First-principles data

| compound | space group | case | method | remark | result |
|---|---|---|---|---|---|
| CaLaRhCo | #38 | - | PBEsol+SOC | - | density of states N(E) averaged over approximately EF ± 0.2 eV 0.825 states/eV per atom; largest atomic spin magnetic moment 0.703 μB; highest atom-resolved orbital moment mL in absolute value 0.065 μB |
| CrB-type YCo | - | - | DFT (r2SCAN) | - | density of states N(E) averaged over approximately EF ± 0.2 eV 0.985 states/eV per atom; mean magnitude of the group velocity on the Fermi surface 1.807 10⁵ m/s |
| Cu₅Al₃ | #65 | - | DFT-PBEsol | - | density of states N(E) averaged over approximately EF ± 0.2 eV 0.228 states/eV per atom |
| MgTa₃C | #221 | - | DFT-PBEsol | - | density of states N(E) averaged over approximately EF ± 0.2 eV 1.008 states/eV per atom; GH 18.29 GPa; E_Hill 53.24 GPa; second-order elastic constant C11 244.0 GPa; second-order elastic constant C12 175.3 GPa; second-order elastic constant C44 11.66 GPa |
| CoAuBi3 | P21/m | +1% biaxial strain in the (001) plane | DFT-PBEsol | - | density of states N(E) averaged over approximately EF ± 0.2 eV 0.587 states/eV per atom; E(ε) − E(0) 1.354 meV per atom; average in-plane stress (tensile positive) 0.951 GPa |
| Ca₂PdAu | #225 | under biaxial strain of +1% in the (110) plane | DFT-PBEsol | - | density of states N(E) averaged over approximately EF ± 0.2 eV 0.465 states/eV per atom; mean magnitude of the group velocity on the Fermi surface 6.854 10⁵ m/s; E(ε) − E(0) 1.369 meV per atom; average in-plane stress (tensile positive) 0.953 GPa |
| TiRuNiAl | #99 | - | hybrid DFT (HSE06) | - | density of states N(E) averaged over approximately EF ± 0.2 eV 0.222 states/eV per atom; mean magnitude of the group velocity on the Fermi surface 6.198 10⁵ m/s |
| CuIn | #12 | - | DFT-PBEsol | - | density of states N(E) averaged over approximately EF ± 0.2 eV 0.249 states/eV per atom; mean magnitude of the group velocity on the Fermi surface 11.13 10⁵ m/s; unscreened plasma energy averaged over polarisation directions 7.544 eV; ρ × λ (directional average) 10.83 10⁻¹⁶ Ω m² |
| YZr₂Rh₃ | #123 | - | DFT (r2SCAN) | doubtful | density of states N(E) averaged over approximately EF ± 0.2 eV 0.848 states/eV per atom |
| Zr₃AgZn₂ | #123 | under biaxial strain of +0.8% in the (001) plane | r²SCAN+rVV10 | - | density of states N(E) averaged over approximately EF ± 0.2 eV 0.628 states/eV per atom; E(ε) − E(0) 0.678 meV per atom; average in-plane stress (tensile positive) 0.612 GPa |
| Y₂IrAgC | #123 | - | r²SCAN+SOC | - | density of states N(E) averaged over approximately EF ± 0.2 eV 0.290 states/eV per atom |
| V2PdCuS4 | P-3m1 | - | DFT (r2SCAN) | - | density of states N(E) averaged over approximately EF ± 0.2 eV 0.401 states/eV per atom |
| Mg₃ZrPd₄ | #123 | - | TPSS | - | density of states N(E) averaged over approximately EF ± 0.2 eV 0.549 states/eV per atom |
| Sn3Ge2 | Imm2 | at 1 GPa | hybrid DFT (HSE06) | - | density of states N(E) averaged over approximately EF ± 0.2 eV 0.029 states/eV per atom |
| Ag2HfZn3 | P4/mmm | on the lattice of Mg2HfZn3 | hybrid DFT (HSE06) | - | density of states N(E) averaged over approximately EF ± 0.2 eV 0.428 states/eV per atom |
| Ti₂Hf₃WC₃ | #156 | - | DFT (r2SCAN) | - | density of states N(E) averaged over approximately EF ± 0.2 eV 0.706 states/eV per atom |